Zn₂SrK₂S₄ (C2/m); DD-RSH-CAM; theoretical largest eigenvalue gap in the neighborhood of the Fermi level 4.343 eV; theoretical energy gap between occupied and unoccupied states 4.343 eV
NbAsO5 (P4/n), Ge substituting for Nb, 1 in 8; HISS (remark: doubtful: the run may have ended in a false, metastable or unconverged electronic or spin state); theoretical largest eigenvalue gap in the neighborhood of the Fermi level 3.721 eV; theoretical energy gap between occupied and unoccupied states 0.000 eV
6H-silicon carbide (P6₃mc), substitutional Ge on the C site (site 3 of 3), 1 in 24; SCAN+rVV10; theoretical largest eigenvalue gap in the neighborhood of the Fermi level 0.496 eV; theoretical energy gap between occupied and unoccupied states 0.496 eV [observed: undoped SiC (6H, P63mc): band gap = 2.86 eV (298 K, indirect)]
TaLaCa₂N₄ (Pmn2₁), neutral La vacancy, 32-atom cell; DFT-HSE06; theoretical largest eigenvalue gap in the neighborhood of the Fermi level 2.102 eV; theoretical energy gap between occupied and unoccupied states 0.963 eV; total spin moment m_s of the cell 3 μ_B; highest spin moment of any atom 0.605 μ_B
Al₂GaP₂As (I-4m2); r²SCAN+rVV10; theoretical largest eigenvalue gap in the neighborhood of the Fermi level 1.794 eV; theoretical energy gap between occupied and unoccupied states 1.794 eV
Ca₂GeP₂ (Cmc2₁), neutral Ge vacancy, 30-atom cell; DFT-HSE06 (remark: doubtful: the run may have ended in a false, metastable or unconverged electronic or spin state); theoretical largest eigenvalue gap in the neighborhood of the Fermi level 0.473 eV; theoretical energy gap between occupied and unoccupied states 0.000 eV
Cs2ScCl5 (P4/mmm), S substituting for Cl (6-fold site), 1 in 20; AM05; theoretical largest eigenvalue gap in the neighborhood of the Fermi level 2.914 eV; theoretical energy gap between occupied and unoccupied states 0.000 eV
ordered Mg₀.₂₅Hg₀.₁₂₅Zn₀.₆₂₅S (P3m1); DFT-PBEsol; theoretical largest eigenvalue gap in the neighborhood of the Fermi level 1.106 eV; theoretical energy gap between occupied and unoccupied states 1.106 eV
Zn2SeTe (Cm), Bi substituting for Te (site 2 of 3), 1 in 9; HLE16; theoretical largest eigenvalue gap in the neighborhood of the Fermi level 1.321 eV; theoretical energy gap between occupied and unoccupied states 0.000 eV [observed: undoped ZnSe0.5Te0.5 (alloy, F-43m): band gap = 2.3 eV]
Ga₆As₅Sb (P3m1); DFT-HSE06; theoretical largest eigenvalue gap in the neighborhood of the Fermi level 0.399 eV; theoretical energy gap between occupied and unoccupied states 0.399 eV
InAlPAs (I212121), Sn substituting for Al, 1 in 8; DFT-HSE06; theoretical largest eigenvalue gap in the neighborhood of the Fermi level 1.585 eV; theoretical energy gap between occupied and unoccupied states 0.000 eV
Ga5AlP5Sb (Pmm2), Te substituting for P (site 2 of 5), 1 in 20; DFT-HSE06; theoretical largest eigenvalue gap in the neighborhood of the Fermi level 1.233 eV; theoretical energy gap between occupied and unoccupied states 0.000 eV
Sn₂BaCs₂S₄ (C2/m), neutral S vacancy (6-fold site), 27-atom cell; DD-r²SCANH; theoretical largest eigenvalue gap in the neighborhood of the Fermi level 1.547 eV; theoretical energy gap between occupied and unoccupied states 1.547 eV
ordered AlP₀.₁₂₅As₀.₃₇₅Sb₀.₅ (Pm), neutral Al vacancy (site 5 of 8), 32-atom cell; HSEsol (remark: doubtful); theoretical largest eigenvalue gap in the neighborhood of the Fermi level 0.474 eV; total spin moment m_s of the cell 0.500 μ_B; highest spin moment of any atom 0.261 μ_B
MoSCl3 (P-1), P substituting for S, 1 in 8; DD-r²SCANH (remark: doubtful); theoretical largest eigenvalue gap in the neighborhood of the Fermi level 1.985 eV; theoretical energy gap between occupied and unoccupied states 1.985 eV
Ca₂H₃Br (P-3m1), neutral Ca vacancy, 54-atom cell; DFT-HSE06 (remark: doubtful: the cell, or its vacuum, may be too small for this result); theoretical largest eigenvalue gap in the neighborhood of the Fermi level 3.732 eV; theoretical energy gap between occupied and unoccupied states 3.732 eV
MnMg₃N₃ (P-3), neutral H interstitial, 42-atom cell; DFT-HSE06; theoretical largest eigenvalue gap in the neighborhood of the Fermi level 1.370 eV; theoretical energy gap between occupied and unoccupied states 1.370 eV; total spin moment m_s of the cell 1 μ_B; highest spin moment of any atom 2.297 μ_B
ordered In₀.₇₅Ga₀.₂₅Se (P1), neutral Ga vacancy (site 1 of 2), 32-atom cell; HLE17; theoretical largest eigenvalue gap in the neighborhood of the Fermi level 0.834 eV; theoretical energy gap between occupied and unoccupied states 0.000 eV
disilicon dinitride oxide (Si₂N₂O) (Cmc2₁), substitutional Nb on the Si site, 1 in 16; DFT-HSE06; theoretical largest eigenvalue gap in the neighborhood of the Fermi level 2.648 eV; theoretical energy gap between occupied and unoccupied states 2.124 eV; total spin moment m_s of the cell 1 μ_B
CoAuO₂ (P6₃/mmc); DFT-HSE06; theoretical largest eigenvalue gap in the neighborhood of the Fermi level 1.539 eV; theoretical energy gap between occupied and unoccupied states 1.539 eV
Cu₂K₄RaRb₅Sb₄ (Cm), middle pair; DFT-HSE06 (remark: doubtful: a hybrid seldom loses a moment, so this one has probably kept a false state from its start); theoretical largest eigenvalue gap in the neighborhood of the Fermi level 1.189 eV; total spin moment m_s of the cell 0.000 μ_B; highest spin moment of any atom 0.000 μ_B
α-alumina, substitutional Fe on the Al site, 1 in 16; M05-2X; theoretical largest eigenvalue gap in the neighborhood of the Fermi level 8.636 eV; theoretical energy gap between occupied and unoccupied states 8.636 eV; total spin moment m_s of the cell 5 μ_B; highest spin moment of any atom 4.349 μ_B [observed: undoped Al2O3 (α, R-3c): band gap = 8.8 eV (direct)]
geikielite (magnesium titanate) (R-3), substitutional Hf on the Ti site, 12.5% Hf; DFT-HSE06; theoretical largest eigenvalue gap in the neighborhood of the Fermi level 5.369 eV; theoretical energy gap between occupied and unoccupied states 5.369 eV [observed: undoped MgTiO3 (geikielite, R-3): band gap = 3.7 eV]
Zn₄Mg₂S₃Se₃ (Pm); DFT-r2SCAN; theoretical largest eigenvalue gap in the neighborhood of the Fermi level 2.459 eV; theoretical energy gap between occupied and unoccupied states 2.459 eV